TiIrGe in P-6m2; SevenNet-0 (machine-learned potential); ΔH$_{f}$: -0.75 eV/atom
ordered AgInSe₀.₅S₀.₅Te in #1; r²SCAN; volume: 29.9 Å³/atom
lanthanum copper boride (LaCu$_{3}$B) in Pm$\bar{3}$m, #221; GGA-PBEsol (remark: without LO-TO splitting); highest phonon wavenumber at q = 0 (without LO–TO splitting): 472 1/cm
Ti-Al-Sn compound Ti$_{6}$AlSn in P4/mmm, #123; SCAN (remark: doubtful: it includes the strain energy of another functional's geometry); ΔH$_{f}$: -0.30 eV/atom
MgCd$_{2}$PClI$_{2}$ in Pm, #6; GGA-PBEsol; computed direct gap E$_{g}$,dir: 1.470 eV
titanium mercury chloride (Ti$_{2}$HgCl$_{4}$) in C2/m, #12, at a pressure of 1 GPa; PET-OMAD-S+D3(BJ) (machine-learned potential) (remark: without LO-TO splitting); highest phonon wavenumber at q = 0 (without LO–TO splitting): 395 1/cm
Ba3Ti2Te6 in I4/mmm; r²SCAN (remark: doubtful: the cell isn't fully relaxed); volume: 36.7 Å³/atom
Ti-Mn-Pt compound TiMnPt$_{2}$ in I4/mmm, #139; GGA-PBEsol; volume: 14.4 Å³/atom
BaLu3 in P4/mmm, on the lattice of BaLa3; GGA-PBEsol; product of resistivity and electron mean free path in the ab plane: 13.63 10⁻¹⁶ Ω m²; ρλ figure of merit for c-axis transport: 35.92 10⁻¹⁶ Ω m²
rubidium aluminum oxide (RbAlO$_{2}$) in I$\bar{4}$2d, #122; GGA-PBEsol; minimum optical phonon frequency ω$_{min}$ at the Γ point (imaginary modes negative): 69.34 1/cm; average electronic part of the relative permittivity: 2.904; directionally averaged long-wavelength refractive index: 1.704; optical anisotropy Δn (n$_{e}$ − n$_{o}$): -0.010
Hf-Pt-Ga compound HfPt$_{2}$Ga in P6$_{3}$/mmc, #194, (11$\bar{2}$0)-plane biaxial strain: -0.75%; HSE06; mean density of states in a window of roughly ±0.2 eV centred on E$_{F}$: 0.306 states/eV per atom; energy difference ΔE with respect to the unstrained lattice: 2.024 meV/atom; average of the two in-plane principal stresses (tension taken as positive): -2.593 GPa
CoMgSb in F-43m; r²SCAN; electrical resistivity at 300 K: 14.1 μΩ·cm
strontium ruthenium oxide (SrRu$_{2}$O$_{6}$) in P$\bar{3}$1m, #162; GGA-PBEsol; volume: 13.5 Å³/atom
Zr-Ag-Cu compound ZrAgCu$_{4}$ in F$\bar{4}$3m, #216; EAM (force field); volume: 13.8 Å³/atom
AgCuCdSiTe$_{4}$ in I$\bar{4}$, #82, (110)-plane biaxial strain: -1%; mBEEF; computed bandgap energy: 0.67 eV
K$_{2}$NbSbO$_{6}$ in Fm$\bar{3}$m, #225; vdW-DF3-opt1 (remark: doubtful); hole effective mass (harmonic mean over directions): 1.344 m0
Ba2Bi2O2TeS2 in C2/m; MS0; conduction-band effective mass: 0.36 m0
scandium lithium oxide (ScLiO$_{2}$) in P6$_{3}$/mmc, #194; GGA-PBEsol; volume: 12.4 Å³/atom
ordered Cs$_{0.5}$Rb$_{1.5}$Te in P$\bar{4}$m2, #115; HSE06; computed direct gap E$_{g}$,dir: 2.614 eV
Al$_{2}$GaBAs$_{4}$ in Pmm2, #25; PET-OMAD-S (machine-learned potential); incompressibility: 77 GPa
V$_{2}$CP$_{2}$ in C2/m, #12; LDA; mean density of states in a window of roughly ±0.4 eV centred on E$_{F}$: 0.424 states/eV per atom
Zr$_{3}$CN$_{2}$ in Cm, #8; r²SCAN; mean density of states in a window of roughly ±0.2 eV centred on E$_{F}$: 0.485 states/eV per atom; polarization-averaged intraband plasma energy: 3.393 eV; product of resistivity and electron mean free path, averaged over directions: 16.59 10⁻¹⁶ Ω m²
W-Mo-Sn compound WMoSn in I4/mmm, #139, at a pressure of 3 GPa; GGA-PBEsol; mean density of states in a window of roughly ±0.2 eV centred on E$_{F}$: 0.324 states/eV per atom
sodium silver oxide (NaAgO$_{2}$) in C2/c, #15; evGW0@r²SCAN; computed direct gap E$_{g}$,dir: 4.037 eV